Simulation summary

According to r²SCAN, a neutral vacancy on the palladium sublattice in Ba2Pd6BSb [C2/m, no. 12] (calculated in a cell of 30 atoms) has a displacement d_max of the most displaced host atom of 0.247 Å.

At the r²SCAN level, a neutral Ti interstitial in HfTiN [P3m1] (27-atom cell) shows a displacement d_max of the most displaced host atom of 0.415 Å.

According to r²SCAN, a neutral aluminum interstitial in Hf2AlN [R-3m, no. 166] (calculated in a cell of 28 atoms) has a displacement d_max of the most displaced host atom of 0.577 Å.

According to r²SCAN, neutral interstitial boron in La3Fe2Cu2Si4 [Immm, no. 71] (calculated in a cell of 33 atoms) has a displacement d_max of the most displaced host atom of 0.165 Å.

According to r²SCAN, a neutral silver interstitial in Ba5Ag2Sn [Fmmm, no. 69] (calculated in a cell of 32 atoms) has a displacement d_max of the most displaced host atom of 0.805 Å.

At the r²SCAN level, a neutral strontium interstitial in Sr4YSe5 [I4/m, no. 87] (calculated in a cell of 30 atoms) (remark: doubtful: the result may have an error that comes from the set-up or the analysis) shows a displacement d_max of the most displaced host atom of 2.515 Å.

According to r²SCAN, a neutral indium interstitial in In3Ga3AlSb7 [Cm, no. 8] (calculated in a cell of 42 atoms) has a displacement d_max of the most displaced host atom of 2.713 Å.

At the r²SCAN level, a neutral Rb vacancy (16-fold site) in Rb4Au2O [C2/m] (35-atom cell) shows a displacement d_max of the most displaced host atom of 2.070 Å.

At the r²SCAN level, neutral antimony on the yttrium site in Y2Sc2CSb2 [I4/mmm, no. 139] (calculated in a cell of 35 atoms) shows a displacement d_max of the most displaced host atom of 0.170 Å.

At the r²SCAN level, a neutral vacancy on the bromine sublattice in CsSrBr3 [R-3, no. 148] (calculated in a cell of 30 atoms) shows a displacement d_max of the most displaced host atom of 0.266 Å.

At the r2SCAN+D3(BJ) level, a neutral tellurium interstitial in Hf2SnS5Te [P3m1, no. 156] (calculated in a cell of 36 atoms) shows a displacement d_max of the most displaced host atom of 1.305 Å.

According to r²SCAN, a neutral scandium interstitial in YScN2 [C2/m, no. 12] (calculated in a cell of 32 atoms) has a displacement d_max of the most displaced host atom of 0.543 Å.

According to r²SCAN, a neutral scandium interstitial in ScGaAlN3 [Cmc21, no. 36] (calculated in a cell of 24 atoms) has a displacement d_max of the most displaced host atom of 0.916 Å.

At the r²SCAN level, a neutral silver interstitial in CaAu10Ag2 [P-1, no. 2] (calculated in a cell of 26 atoms) shows a displacement d_max of the most displaced host atom of 2.163 Å.

According to r²SCAN, neutral interstitial lithium in Cu4TiTe4 [I-42m, no. 121] (calculated in a cell of 36 atoms) has a displacement d_max of the most displaced host atom of 0.089 Å.

According to r²SCAN, a neutral Ni interstitial in Zr2TiPd2Ni2As4 [P1] (33-atom cell) has a displacement d_max of the most displaced host atom of 0.062 Å.